In$_{4}$TeSe$_{2}$S (space group Cm) by r2SCAN+D3(BJ) -> average volume per atom 30.5 A^3/atom
Sr$_{2}$NiCuP$_{2}$ (space group P$\bar{6}$m2) by DFT (LDA) -> E$_{form}$ -0.89 eV atom⁻¹
Ti3ZnGa3Ge2 (space group P-62m) by DFT-PBEsol (remark: doubtful) -> ρ(300 K) 80.4 μΩ cm
Cs$_{2}$TeCl$_{4}$Br$_{2}$ (space group I4/mmm) by WC -> bulk modulus B 12 GPa
AuZn2Ga (space group R3m) by r2SCAN+SOC -> E$_{form}$ -0.08 eV atom⁻¹
hexagonal Gd2O3 (space group P-3m1), +2.25% shear strain between [1-100] and [0001] by DD-r2SCANH (remark: doubtful: the k-points may have missed a band edge, or a crossing of bands) -> calculated electronic band gap 6.05 eV; vs experiment: unstrained Gd2O3 (Ia-3): band gap 5.3 eV (approximate)
Hf$_{2}$TaCN (space group R3m), using the Hf$_{2}$ZrCN cell parameters by hybrid DFT (HSE06) -> N(E) within ~0.2 eV of E$_{F}$ 0.185 states/eV per atom
RbLiS (space group P-6m2) by hybrid DFT (HSE06) -> calculated minimum vertical band gap 3.534 eV